Computed values

We ran DFT-PBE on Al2CTe [#160] (remark: without LO-TO splitting) and found that its ω_max(Γ) is 673 1/cm.
We ran PET-OMat-S+D3(BJ) (machine-learned potential) on HgZnNCl [P3m1] (on the lattice of CdZnNCl) (remark: without LO-TO splitting) and found that its ω_max(Γ) is 562 1/cm.
We ran DFT-r2SCAN on half-Heusler TiPtGe [F-43m] (remark: without LO-TO splitting) and found that its ω_max(Γ) is 248 1/cm.
When wurtzite cadmium(II) selenide (+1% uniaxial strain parallel to [0001]) is calculated with rev-vdW-DF2 (remark: without LO-TO splitting), the ω_max(Γ) is 175 1/cm.
We ran SevenNet-0 (machine-learned potential) on NbTaN2 [#156] (remark: without LO-TO splitting) and found that its ω_max(Γ) is 641 1/cm.
When Ga3InTe4 [#156] is calculated with PET-MAD-S 1.6+D3(BJ) (machine-learned potential) (remark: without LO-TO splitting), the ω_max(Γ) is 288 1/cm.
When Mg4NSbCl2 [#119] is calculated with PET-OMAD-S (machine-learned potential) (remark: without LO-TO splitting), the ω_max(Γ) is 656 1/cm.
We ran PET-OMat-S (machine-learned potential) on Sb4Ga4P5As3 [Cm] (remark: without LO-TO splitting) and found that its ω_max(Γ) is 317 1/cm.
We ran GFN1-xTB (tight binding) on SnSi3 [#160] (remark: without LO-TO splitting) and found that its ω_max(Γ) is 457 1/cm.
When WTi [#221] (+1% biaxial strain parallel to (001), zero out-of-plane strain) is calculated with PET-OMAD-S (machine-learned potential) (remark: without LO-TO splitting), the ω_max(Γ) is 255 1/cm.
When PbNaLi2 [#225] is calculated with DFT (LDA) (remark: without LO-TO splitting), the ω_max(Γ) is 301 1/cm.
We ran PET-MAD-S 1.6 (machine-learned potential) on AuAsF4 [#65] (remark: without LO-TO splitting) and found that its ω_max(Γ) is 438 1/cm.
When ThTiB4 [Cmmm] is calculated with DFT-PBEsol (remark: without LO-TO splitting), the ω_max(Γ) is 851 1/cm.
We ran PET-OMAD-S (machine-learned potential) on Ga2Sc3N5 [#139] (lattice parameters set to Sc3In2N5 values) (remark: without LO-TO splitting) and found that its ω_max(Γ) is 586 1/cm.
When SbAgSn2Al2 [#187] is calculated with PET-OMat-S (machine-learned potential) (remark: without LO-TO splitting), the ω_max(Γ) is 216 1/cm.
We ran PET-OMAD-S (machine-learned potential) on δ-titanium mononitride ((001) biaxial strain, ε = -0.75%) (remark: without LO-TO splitting) and found that its ω_max(Γ) is 552 1/cm.